crystal; symmetry; system; functional; remark; result
Cu(Me-amd) adsorbed on Al-terminated θ-CuAl2(001) precovered with 6.2 C2H5 per nm²; -; 1.46 nm² cell, Me-amd: N,N'-dimethylacetamidinate; RPBE//rev-vdW-DF2; "the same calculation in rev-vdW-DF2 missed its lab check on clean surfaces; the surface itself rearranges; the layer rearranges into a higher form than its reference, and a lower one may exist; an adsorbed state may be short-lived; the layer has a lower arrangement that the search missed"; adsorption energy difference from the bare surface (positive if weaker) 3.55 eV
Al(CH3CH(CH2)CH3)I adsorbed on Al-terminated D023-ZrAl3(110); -; -; rev-vdW-DF2; this method missed its lab check; reaction energy to form it from solid aluminum and gaseous CH4, HI and H2 0.04 eV
bixbyite indium oxide; Ia-3; substitutional N impurity at the O site, M_tot = 0 μ_B at q = +5, M_tot = 1 μ_B at q = +4; r2SCAN + one-dimensional multiphonon theory with HSE06 coupling; "it has rearranged away from the named sites; an unsure charge correction; one charge would lose its carrier to a band; the same atoms are lower as another defect; from an extrapolated curve; other routes probably dominate; depends on where the coupling is taken; such values missed their lab check badly, and real capture can be far faster"; direct nonradiative multiphonon electron capture cross section at T = 300 K, initial charge state +5 2.4e-17 cm²
Os; P63/mmc; Se on Os's site at the I2 stacking fault on (0001); PBEsol on r2SCAN geometries; "not checked against measurements; the reference site may not be converged"; segregation energy at the site closest to the fault plane (negative = bound) -0.741 eV
CHC(O)CHCO* → CC(O)CHCO* + H* on Rh(100); -; -; r2SCAN+rVV10//rev-vdW-DF2; the same calculation in rev-vdW-DF2 missed its lab check; Ea from the adsorbed reactant 0.72 eV
monoclinic zirconia; P21/c; substitutional Hf impurity at the Zr site next to a substitutional N impurity at the O site, charge 0, spin 1/2, on the O site with 3 Zr at a mean 2.09 Å, about C1 symmetry, nucleus: O with 3 Zr at 2.05 to 2.15 Å, 2.83 Å from the atom with the most spin; r2SCAN on HSE06 geometries; "this charge is never the stable one; the sign means little, as η is near 1"; ¹⁷O quadrupole coupling constant -0.37 MHz
2H-aluminum nitride; -; substitutional Zn impurity at the Al site next to a substitutional Zr impurity at the Al site, charge +1, spin 1/2, about Cs symmetry, nucleus: N with 4 Al at 1.89 Å, 2.92 Å from the atom with the most spin, mean of 2 alike; DD-PBE0 on HSE06 geometries; -; "isotropic ¹⁴N hfcc 2.56 MHz; dipolar hyperfine coupling T of ¹⁴N (A∥ = A_iso + 2T) 2.60 MHz; CQ(¹⁴N) 0.29 MHz; Voronoi atomic spin population ρ 0.046 electrons"
amorphous In-Ga-Zn oxide (In:Ga:Zn = 1:3:6); -; "Zn atom (bonded to 4 O; 3.78 Å from the defect) at an O vacancy (charge 0; the missing O was bonded to 2 Ga and 2 Zn; nearest metals Ga at 1.5 Å, Zn at 1.6 Å, Zn at 2.3 Å, Ga at 2.7 Å and Ga at 3.5 Å)"; HSE06 on r2SCAN geometries; "such values missed their lab check; a learned potential made the glass"; ⁶⁷Zn quadrupolar coupling constant C_Q -14.6 MHz
clean (111) surface of Cu2O; -; recoil ejection of O from the surface, O atom 0.01 Å below the topmost atom, with 3 O-Cu bonds to the surface, recoil along the outward surface normal, 1.24 nm² cell, 0 K; RPBE on r2SCAN geometries; not checked against measurements; unrelaxed removal energy of neutral O (all atoms fixed) 5.89 eV
amorphous HfO2/amorphous SiO2 heterostructure; -; "Hf atom (bonded to 6 O at 1.94 to 2.23 Å; 4.2 Å from the defect's centre; 1.1 Å into the amorphous HfO2 from the interface) at interstitial O (charge -2; 1.4 Å into the amorphous SiO2 from the interface) in a stack"; HSE06 ΔSCF; "atoms' shifts narrowly missed their lab check; one small model of the interface; includes a wider rearrangement of the stack; a lower structure may be missing; the frozen core made Hf's shifts 21% too large in test molecules"; ΔEB(Hf 4f) relative to the same atom in the defect-free system -0.82 eV
beta-gallium oxide; C2/m; substitutional Al impurity at the Ga site next to a substitutional Fe impurity at the Ga site, charge +1, spin 2, on the Ga site with 6 O at a mean 2.00 Å and the Ga site with 6 O at a mean 2.00 Å, about C1 symmetry, nucleus: O with 1 Fe at 1.86 Å, 1 Ga at 1.90 Å and 1 Al at 1.99 Å, 1.86 Å from the atom with the most spin; PBEsol on HSE06 geometries; "the ground state is unsure; the sign means little, as η is near 1"; ¹⁷O quadrupole coupling constant 4.44 MHz
a-HfO2 at a surface coverage of 6.7 OH/nm²; -; "reaction O-Zr(C5H5)(NMe2)2* + H2O → O-Zr(C5H5)(NMe2)(OH)* + HNMe2 (co-reactant's ligand exchange; following O-H* + ZrCp(NMe2)3 → O-Zr(C5H5)(NMe2)2* + HNMe2; the grafted Zr is bonded to one O and one OH of the surface), lateral cell size 1.19 nm²"; RPBE//r2SCAN+rVV10; "not checked against measurements; one patch of a glass that a learned potential made"; "binding energy of the reactant to the surface (negative if bound) -0.20 eV; reaction energy with reactants and products at infinite separation -0.80 eV; energy of reaction ΔEr at the most favourable site studied (reactants and products both separated) -1.57 eV; reaction energy ΔE from non-interacting reactants to adsorbed products, desorption not included 0.19 eV; volatile by-product desorption energy -0.99 eV"
H/Si(110) (H-capped everywhere but the reacting site); -; "band of the bend of GeH bonded to Ge and two Si (mixed with the wag of AsH2 bonded to Ge; 2 modes per cell) at the reacting site after the step AsH3(g) → AsH2* + H* (at two bonded surface atoms (bare Ge and bare Ge)), A_cell = 1.3 nm²"; PBEsol; the product may have lower forms; intensity-weighted mean harmonic frequency 553 cm-1
hexagonal MoSi2 (molybdenum disilicide); P6222; C40 structure, uniaxial tension along [10-10], all other stress components relaxed; r2SCAN; treated as a metal, though r2SCAN gives it a small gap; "lateral strain normal to both the tensile axis and [-12-10] at 1% elongation -0.3 %; lateral strain normal to both the tensile axis and [-12-10] at 2.5% elongation -0.6 %; lateral strain normal to both the tensile axis and [-12-10] at 5% elongation -1.2 %; lateral strain normal to both the tensile axis and [-12-10] at 7.5% elongation -1.8 %; lateral strain normal to both the tensile axis and [-12-10] at 10% elongation -2.4 %; lateral strain normal to both the tensile axis and [-12-10] at 12.5% elongation -2.9 %"
amorphous In-Ga-O with In:Ga = 1:2; -; "In atom (bonded to 6 O; 2.66 Å from the defect) at interstitial H (charge -1; as a hydroxyl; nearest metals Ga at 2.5 Å, In at 2.7 Å, Ga at 3.1 Å, In at 3.2 Å and Ga at 3.2 Å)"; HSE06 on r2SCAN geometries; "such values missed their lab check, which had only other elements; a learned potential made the glass; the structure isn't a minimum in HSE06; metals trap two of the electrons, and in HSE06 such forms are almost never as stable as charge +1; includes a lasting rearrangement of the glass"; C_Q(¹¹⁵In) -206 MHz
SiHN(C(CH3)(NCH3))(CH3) adsorbed on Ni/Si-terminated NiSi(010) (axes b < a < c); -; -; rev-vdW-DF2; -; "C–C bond distance in the adsorbate 1.53 Å; d(N–Si) in the adsorbate 1.79 Å; d(Si–H) in the adsorbate 1.50 Å"
amorphous SiO2 with 4.1 OH per nm²; -; "reaction O-H* + O-Mn(EtCp)* → (O)2Mn* + EtCpH (later ligand exchange; following O-H* + Mn(EtCp)2 → O-Mn(EtCp)* + EtCpH; the grafted Mn is bonded to one O and one OH of the surface), 1.45 nm² cell"; transition-state theory on r2SCAN+rVV10; "this method missed its lab check on barriers; one patch of a glass that a learned potential made; the products lie above the transition state; the reference surface isn't in its lowest form"; "decadic logarithm of the kinetic constant in 1/s from the starting configuration of the reaction path at 100 °C 8.9; decadic logarithm of the kinetic constant in 1/s from the starting configuration of the reaction path at 200 °C 9.6; decadic logarithm of the kinetic constant in 1/s from the starting configuration of the reaction path at 300 °C 10.0; decadic logarithm of the kinetic constant in 1/s from the starting configuration of the reaction path at 400 °C 10.3"
amorphous Ga-Zn-O with Ga:Zn = 5:1; -; O atom (neighbours Ga at 1.84 Å (which has 4 O), Ga at 1.98 Å (5 O), Ga at 2.00 Å (5 O)), quenched structure 5, no defects, broadening of 1 eV, energy axis shifted so the ZnO peak matches experiment; r2SCAN with half a core hole; "such values missed their lab check; a learned potential made the glass"; "rising-edge energy at 0.25 Mb in the O K-edge absorption spectrum 532.64 eV; center of mass of the O K-edge XAS spectrum between 528 and 548 eV 539.08 eV; position of the 1st of 2 absorption peaks at the O K edge 534.4 eV; energy of the 2nd of 2 maxima in the oxygen K-edge X-ray absorption spectrum 542.3 eV"
InGaZnO4 (amorphous, quench rate = 3 K/ps); -; O atom (neighbours Zn at 1.96 Å (which has 4 O), In at 2.10 Å (6 O), Zn at 2.14 Å (4 O), In at 2.20 Å (5 O)), quenched structure 6, no defects, broadening of 1 eV, energy axis shifted so the ZnO peak matches experiment; r2SCAN with half a core hole; "not checked against measurements; a learned potential made the glass"; "O K-edge XAS peak cross-section (1st of 3 peaks) 0.90 Mb; cross section at the 2nd of 3 maxima in the O K-edge NEXAFS 1.14 Mb; peak absorption cross section σ_peak at the oxygen K edge (3rd peak out of 3) 0.40 Mb"
amorphous In-Ga-Zn oxide (In:Ga:Zn = 1:4:1); -; "O atom (bonded to 1 In, 1 Ga and 2 Zn; 2.88 Å from the defect) at an O vacancy holding one H (charge -1; as H on metal; the missing O was bonded to 1 In, 1 Ga and 1 Zn; nearest metals Zn at 2.2 Å, Ga at 2.2 Å, In at 2.5 Å, Ga at 2.8 Å and Zn at 3.1 Å)"; HSE06 on r2SCAN geometries; "such values missed their lab check; a learned potential made the glass; it may ionize in a larger cell; metals trap two of the electrons, and in HSE06 such forms are almost never as stable as charge +1"; ¹⁷O quadrupole coupling constant (C_Q) 2.18 MHz
SiH2(NHtBu)2 adsorbed on bare GaAs(110); -; 0.55 intact molecules per nm²; r2SCAN+rVV10; this method missed its lab check; E_ads (negative for stable adsorption) -1.19 eV
initially bare 4H-SiC(11-20), after adsorbing 3.7 Cl per nm²; -; 1.07 nm² cell; r2SCAN+rVV10; from a provisional projection; "pre-modification mean ICOHP of the back bonds to C that survive, at surface Si that becomes bonded to 1 added Cl -8.46 eV; final-state average ICOHP of the unbroken back bonds to C of surface Si atoms having 1 added Cl neighbours -7.48 eV"
gaseous In(NCO)3; -; name: tris(isocyanato)indium; G0W0@ωB97X-D3(BJ)//ωB97X-D3(BJ); not checked against measurements; "EB of occupied level 2 (numbered from the HOMO, degenerate levels grouped) 12.0 eV; EB of occupied level 3 (numbered from the HOMO, degenerate levels grouped) 15.8 eV; EB of occupied level 4 (numbered from the HOMO, degenerate levels grouped) 16.2 eV; EB of occupied level 5 (numbered from the HOMO, degenerate levels grouped) 16.5 eV; EB of occupied level 6 (numbered from the HOMO, degenerate levels grouped) 17.5 eV; EB of occupied level 7 (numbered from the HOMO, degenerate levels grouped) 17.9 eV"
beta-silicon nitride; -; substitutional O impurity at the N site next to a H interstitial, N site, CN = 3 (Si), d_avg = 1.73 Å, M = 1 μB (q = -1), 0 μB (q = -2), metastable at q = -2; HSE06; "one charge is never the lowest (negative U); the pair isn't bound at some charges; such energies were too low in their lab check"; "vertical photoionization energy for electron emission from charge state -2 2.48 eV; Eem for hole capture at q = -2 (vertical, if radiative) 3.28 eV"
ordered Hf0.5Zr0.5O2; Pc; substitutional Al impurity at the Zr site next to a substitutional Ti impurity at the Hf site, polar orthorhombic phase, Hf and Zr in alternate (001) planes, charge 0, spin 1/2, about C1 symmetry, nucleus: Zr with 7 O at 2.03 to 2.46 Å, 2.46 Å from the atom with the most spin; PBEsol on HSE06 geometries; "a lower, rearranged state exists; the isotropic part is numerically unsure by about 3 MHz; the isotropic part lacks core polarization"; ⁹¹Zr Fermi contact term A_iso 5.22 MHz
amorphous In-Zn-O with In:Zn = 1:5; -; "O atom (bonded to 1 In and 3 Zn; 3.16 Å from the defect) at an O vacancy (charge 0; the missing O was bonded to 1 In and 3 Zn; nearest metals Zn at 1.6 Å, Zn at 2.1 Å, Zn at 2.3 Å, In at 2.6 Å and Zn at 3.3 Å)"; HSE06 on r2SCAN geometries; "such values missed their lab check; a learned potential made the glass; the sign means little, as η is near 1"; ¹⁷O quadrupole coupling constant (C_Q) 1.34 MHz
a-InGaZnO (In:Ga:Zn = 5:1:3); -; "O atom (bonded to 2 In and 2 Zn; 2.98 Å from the defect) at interstitial H (charge -1; as H on metal; nearest metals Zn at 1.7 Å, In at 1.9 Å, Zn at 2.6 Å, In at 3.2 Å and In at 3.3 Å)"; LAK on r2SCAN geometries; "such values missed their lab check; a learned potential made the glass; usually not the lowest form at this charge; includes a lasting rearrangement of the glass"; ¹⁷O quadrupole coupling constant (C_Q) -2.33 MHz
diffusion of the interstitial H along the coincidence interface of RuAl(110) with Ti-terminated TiN(111); -; domain-matched at 13:21 surface unit cells, 11.3° twist, TiN carrying strains of 1.7% and -1.2%; RPBE; "the same calculation in r2SCAN missed its lab check; an idealized interface"; "Em along [001] 0.64 eV; Em along [1-10] 0.64 eV; lowest-direction migration energy relative to bulk 0.44 eV; migration barrier in the easiest direction minus the bulk's, plus the segregation energy -0.16 eV"
transition state of fluorine in-diffusion at the scandium-terminated ScSi(010) surface; -; axes c < a < b, the most weakly bound atom of an adsorbed layer of 5.2 F atoms/nm² (3 per cell), with the others left on the surface, between its most stable site up to 2.15 Å deep and that 2.15 to 4.3 Å deep; rev-vdW-DF2; -; "vertical position of F above the clean surface's outermost atoms -0.70 Å; distance from the fluorine atom to its nearest scandium neighbor 1.93 Å; shortest distance from this fluorine atom to another fluorine atom of the layer 3.82 Å; net Bader charge of F -0.85 e"
initially bare InP(110), after adsorbing 2.7 Br per nm²; -; removal of one surface atom as InBr(g), 1.47 nm² cell; HSE06//r2SCAN+rVV10; "not checked against measurements; a rebuilt layer, which a real surface needn't reach; an upper bound"; lowest removal energy found among the sites, with any ligands supplied by the surface 2.27 eV
GaN(0001) with three quarters of the topmost Ga atoms bearing OH and the remaining quarter bearing H2O; -; reaction O-H* + InMe3 → O-InMe2* + CH4 (first ligand exchange), lateral cell area of 1.05 nm²; r2SCAN+rVV10; "not checked against measurements; the polar slab has an unscreened field"; energy of reaction from isolated reactants to isolated products, at the best site identified -2.28 eV
cubic PtAl intermetallic; P213; freestanding (100) thin film (t = 1.22 nm), 10-atomic-layer slab, both sides Al/Pt-terminated and cleaved 0.92 Å above the next Al/Pt plane, top side covered by an ordered Cl overlayer (4.2 atoms nm⁻²), at 300 K, current parallel to the less conductive in-plane <100> axis; PBEsol on rescaled r2SCAN geometries; not checked against measurements; "Sharvin conductance per unit width with EF shifted by -0.2 eV 5.03 G₀/nm; Sharvin conductance per unit width with EF shifted by -0.1 eV 3.50 G₀/nm; Sharvin conductance per unit width with EF shifted by +0.1 eV 4.42 G₀/nm; Sharvin conductance per unit width with EF shifted by +0.2 eV 4.47 G₀/nm"